Computed values

- hexagonal SiC (4H, P6₃mc) containing 7.6×10²⁰ Pb atoms/cm³ in place of 1.56% of the C atoms, neutral dopant in a periodic supercell, hexagonal site with 4 Si neighbors, undoped r2SCAN lattice parameters, 3m site symmetry, without SOC: TASK on r²SCAN geometries (remark: not checked against measurements; another form is close in energy, and other methods may prefer it) conduction-band velocity normalised to the undoped value, after correction for supercell folding, at the energy to which one electron per dopant would fill the band 0.98, spectral weight of the unfolded conduction band at the level corresponding to one electron per dopant 93 %, fraction of conduction-band weight on lead at the level one electron per dopant would fill to 3.0 %, contribution of the replaced host atom to the conduction band before doping, at the Fermi level for one electron per dopant 0.3 %
- gaseous GaC6H13O3 in the saturated vapor over solid Ga2(C4H7O3)2(Me)4 (C4H7O3 has SMILES COC(=O)C(C)[O-]), crystal type: molecular, space group: P21, formula units per primitive cell: 2: r²SCAN+rVV10//rev-vdW-DF2 (remark: the same calculation in rev-vdW-DF2 missed its lab check on differences between like compounds; melting and decomposition are ignored) mole fraction x at the 1 Torr vapor-pressure temperature 0.024
- cadmium-doped γ-InSe, R3m, with Cd substituting for 3.12% of the In atoms (5.3×10²⁰ /cm³), bulk layered, fixed cell of the undoped crystal (r2SCAN+rVV10), periodic neutral dopants, lower-half site (along z) with 3 Se and 1 In nearest neighbors, 3m site, SOC excluded: TASK on r²SCAN+rVV10 geometries (remark: the same calculation in HSE06 missed its lab check; another form is close in energy, and other methods may prefer it) theoretical change in Eg on adding as many holes to the undoped host in jellium 0.018 eV, optical bandgap increase of the undoped host with as many holes in a homogeneous neutralizing background 0.624 eV, Drude effective mass of the pure host with as many valence-band holes on a homogeneous negative background 0.581 m_0, unscreened free-carrier plasma energy of the dopant-free host under p-type jellium doping to the same carrier concentration 1.12 eV
- the aqueous cleavage of the Si-N bond of Si(OH)2F-NHSiH3 (a cluster model of silicon nitride) by HF with H3PO4, 3 further explicit waters, etchant at 1 mol/L, its parts already together, associative path: ωB97M-V/SMD//B3LYP-D4 (remark: this method missed its lab check) free energy of the pre-reaction complex with respect to the isolated reactants at 25 °C 12.9 kJ/mol, Gibbs energy of activation Δ‡G for TS1 measured from the isolated reactants (formation of the Si-O bond, 25 °C) 50.7 kJ/mol, Gibbs energy change from the separated reactants to the first intermediate (adduct) at 25 °C 4.5 kJ/mol, ΔG_TS2 (Si-F bond forming + H transfer, T = 25 °C, relative to the free reactants) 48.1 kJ/mol, ΔG(separated reactants → adduct Int2) at 25 °C -11.5 kJ/mol, G_rel of the 3rd TS (Si-O bond-breaking step, T = 25 °C, zero at isolated reactants) 6.5 kJ/mol
- AlP (F-43m) with Si on 3.12% of the Al sites (7.6×10²⁰ cm⁻³), periodic array of neutral dopants, at the undoped r2SCAN lattice, no spin-orbit coupling: TASK on r²SCAN geometries (remark: the same calculation in HSE06 missed its lab check) Fermi level position above the VBM 2.767 eV, optical m* for n-type carriers 0.426 m_0, plasma energy Ep without background dielectric screening 1.57 eV
- silanol-terminated SiO2(101) in the α-cristobalite structure, αOH = 4.9 OH/nm² (single silanols only), reaction O-H* + SbBr3 → O-SbBr2* + HBr (first ligand exchange), A = 1.63 nm² per surface cell: transition-state theory on RPBE//r²SCAN+rVV10 (remark: r2SCAN+rVV10 missed its lab check on barriers; a higher saddle may lie on the way) log10(rate/s⁻¹) per free site from the gas at 1 Torr, 100 °C -14.0, log10(rate/s⁻¹) per free site from the gas at 1 Torr, 200 °C -11.0, log10(rate/s⁻¹) per free site from the gas at 1 Torr, 300 °C -9.1, log10(rate/s⁻¹) per free site from the gas at 1 Torr, 400 °C -7.7
- [WO2F2(OH)2]3− in water, six-coordinate octahedral, total spin 1/2: B3LYP-D4/C-PCM with no outer waters shortest W–F bond length 2.109 Å, maximum W–F bond length 2.134 Å, shortest bond length from W to oxo 1.793 Å, longest W=O bond length 1.850 Å, r(W-OH) 2.077 Å
- cubic diamond (carbon), Ge_C–Mg_C pair, charge -1, spin 1/2, about Cs symmetry, nucleus: C with 4 C at 1.49 to 1.58 Å, 2.24 Å from the atom with the most spin, mean of 2 alike: PBEsol on HSE06 geometries ¹³C isotropic hyperfine parameter a_iso 35.1 MHz, b(¹³C) (where A∥ = a + 2b) 1.36 MHz, Voronoi spin population of the atom 0.018 electrons
- gaseous TaO2Br, name: bromodioxotantalum: binary-encounter-Bethe (BEB) theory on G0W0 levels//ωB97X-D3(BJ) (remark: not checked against measurements) total electron ionization (EI) cross-section maximum 11.7 Å², electron impact energy at maximum σ_ion 78 eV
- ordered Hf0.5Zr0.5O2 (space group #7), Ga_Hf–V_O pair, at an O site coordinated by 2 Hf and 1 Zr (mean distance 2.11 Å), magnetic moment 1 μB in charge state 0 and 0 μB in charge state -1: DD-r²SCAN (remark: one charge is never the lowest (negative U); such values missed their lab check) relaxation energy in charge state 0, from the equilibrium geometry of charge state -1 1.78 eV, relaxation energy in charge state -1, from the equilibrium geometry of charge state 0 1.62 eV
- reaction TiCpCl3* → TiCl3* + (Cp)* on Si/Ti-terminated Ti5Si3(0001): optB88-vdW//rev-vdW-DF2 (remark: this method puts whole depositions too far uphill; the program warned about an electronic state) energy change of the surface reaction, each species adsorbed on its own -1.69 eV
- gaseous SiF3(iPr-amd), name: (N,N'-diisopropylacetamidinato)trifluorosilane: binary-encounter-Bethe (BEB) theory on G0W0 levels//ωB97X-D3(BJ) (remark: not checked against measurements) total electron impact ionisation cross-section at 70 eV 30.8 Å², total electron impact ionisation cross-section at 100 eV 30.8 Å², total electron impact ionisation cross-section at 200 eV 25.5 Å², total electron impact ionisation cross-section at 500 eV 15.4 Å², total electron impact ionisation cross-section at 1000 eV 9.46 Å²
- TiI4 adsorbed on Al-terminated γ-TiAl(110) precovered with 3.7 CH3CH(CH2)CH3 per nm², 1.37 nm² cell: rev-vdW-DF2 (remark: this method missed its lab check on clean surfaces; the surface itself rearranges; an adsorbed state may be short-lived; may include a further rebuilding of the surface) E_ads (negative if bound) -0.79 eV
- NiSi2 (nickel disilicide) (space group #225), F_i center, F absorbed from F2 gas into its preferred site, coordinated to 8 Si and 6 Ni: PBEsol on rescaled r²SCAN geometries (remark: not checked against measurements) solution energy without ZPE correction -0.54 eV, dissolution energy with r2SCAN zero-point correction -0.54 eV
- non-crystalline Ga-Zn oxide of metal composition Ga:Zn = 1:2, O atom (bonded to 2 Ga and 2 Zn at 1.86 to 2.37 Å), quenched, defect-free, sample ID 3: r²SCAN with semicore states (remark: such values missed their lab check; a learned potential made the glass) NQCC C_Q for ¹⁷O 3.73 MHz
- alpha-aluminum(III) oxide, Y_Al–Y_Al pair, charge +1, spin 1/2, about C1 symmetry, nucleus: Y with 9 O at 2.03 to 2.88 Å, part of the defect, 2.51 Å from the atom with the most spin: r²SCAN on HSE06 geometries (remark: the isotropic part lacks core polarization) isotropic part of the ⁸⁹Y hyperfine tensor 5.48 MHz, anisotropic ⁸⁹Y hyperfine parameter b (A∥ = a + 2b) -1.20 MHz